mBEEF gives ordered Mg0.5Hg0.5Se0.25S0.75 (Pm, #6) a mixing energy relative to MgHgSe2 and MgHgS2 in the Pmn21 structure of 16.68 meV per atom.